DFT results

Compound, Space group, Case, Method, Remark, Mean density of states in a window of roughly ±0.4 eV centred on EF [states/eV per atom]
WZn₆, No. 225, "Zn_W[0], 28-atom cell", DFT-PBEsol, doubtful, 0.378